With rVV10, we obtain for Hf3ZrCl8 (Cm, monoclinic) a highest zone-centre vibration of the computed cell of 313.2 cm⁻¹ and an energy of mixing from ZrCl2 and HfCl2 in the Fmm2 structure of 0.121 meV/atom.
With r²SCAN, we obtain for Ti_Hg in zincblende mercury selenide (F-43m, cubic) (site fraction 1/16) a substitution energy of -1.41 eV.
Calculations on the (10-10) surface of Cu5Al (P-62m) (15.3 Å film) with rVV10 yield a work function of 4.66 eV.
With r2SCAN+D3(BJ), we obtain for a (100)-oriented surface of Mg2IrZn2 (C2/c, monoclinic) (t_film = 9.1 Å) a surface energy of 1.31 J/m2.
With r2SCAN+rVV10, we obtain for W2SnTe2S2Se2 (P1, triclinic) (remark: doubtful: it includes the strain energy of another functional's geometry) an energy of mixing from W2SnS4Se2 and W2SnTe4Se2 in the Cm structure of 14.59 meV/atom.
With r2SCAN+D3(BJ)-ATM, we obtain for a (110)-oriented surface of Fr2RbLuF6 (Fm-3m, cubic) (t_film = 13.6 Å) a surface energy of 0.34 J/m2.
With r2SCAN+SOC, we obtain for a neutral Ti vacancy (15-fold site) in Ti10ZnSb5 (C2) (32-atom cell, from the pure elements) (remark: doubtful: it includes the strain energy of another functional's geometry) a formation energy of 1.67 eV.
Calculations on Na_K in K2P2O5F2 (C2/c, monoclinic) (site fraction 1/8) with HSE yield a substitution energy of 0.40 eV.